First-principles data

* Al3Ga5Se8 (space group P3m1): r²SCAN+D3(BJ) unit cell dimension a 3.751 Å, unit-cell edge length c 32.37 Å
* NiAg3 (space group Pm-3m), (111) surface, 11.3 Å film: DFT (r2SCAN) work function Φ 4.6 eV
* BiSbSeTe2 (space group P2/m), 2D sheet, 2L: PBE+D3(BJ) conduction band minimum below the vacuum level 4.5 eV
* Al2Zn3S6 (space group R3), substitutional P on the S site (site 4 of 4), P doping level: 4.17%: DFT (r2SCAN) unit cell dimension a 6.541 Å, unit-cell edge length c 18.43 Å, average distance from the dopant site to its 4 nearest neighbors 2.335 Å, atomic volume change ΔΩ/Ω0 0.168 %
* WSSe (space group Pm), neutral Se vacancy defect (site 3 of 4), 24-atom host supercell, chemical potentials taken from the elemental phases: r²SCAN+D3(BJ)-ATM (remark: doubtful: it includes the strain energy of another functional's geometry) E_f 3.1 eV
* In5As4Sb (space group I-4m2): PBE+D3 (remark: doubtful: it includes the strain energy of another functional's geometry) formation energy per atom -0.2 eV/atom
* NbTaC2 (space group R-3m), neutral H interstitial, 28 atoms per supercell: DFT (r2SCAN) DOS within ~0.4 eV of EF 0.297 states/eV per atom
* NiFe (space group Cccm), (001) surface, 8.7 Å film: CHGNet 0.3.0 (machine-learned potential) surface formation energy 1.6 J m⁻²
* zinc-blende GaAs (space group F-43m), (110) surface, 8.2 Å film: HSE06@PBE conduction band minimum below the vacuum level 3.7 eV; vs measured: electron affinity 4.07 eV (single crystal, (110) face, photoelectric threshold minus gap)
* Si2CGe (space group Pmn21), substitutional B on the C site, B doping level: 25%: GFN1-xTB (tight binding) DOS within ~0.4 eV of EF 0.149 states/eV per atom
* InAlP2 (space group P-4m2), neutral P vacancy (next to 4 Al), 32-atom cell: DFT (r2SCAN) maximum site-projected spin moment 0.054 μB
* YBa2Cu3O7 (space group Pmmm), Cl substituting for O (site 3 of 4), 14.3% Cl: DFT-PBEsol (remark: doubtful) DOS within ~0.4 eV of EF 0.406 states/eV per atom
* Al5Cu4Ir (space group P4/m), neutral Cu vacancy defect, 30-atom host supercell, chemical potentials taken from the elemental phases: PET-MAD-S 1.6 (machine-learned potential) E_f 0.1 eV
* GeSi2N4 (space group Pm), substitutional Sb on the Ge site (site 2 of 2), 1/4 substitution: DFT (LDA) total magnetic moment per cell 1 μB, maximum site-projected spin moment 0.183 μB
* (100)-oriented WTa surface (space group Cmmm), 14.4 Å slab: DFT-PBE work function Φ 4.0 eV
* TiAu2 (space group I4/mmm), (001) surface, 16.9 Å film: DFT (r2SCAN) DOS within ~0.2 eV of EF 0.676 states/eV per atom, spin polarization near EF 28.33 %, maximum site-projected spin moment 0.635 μB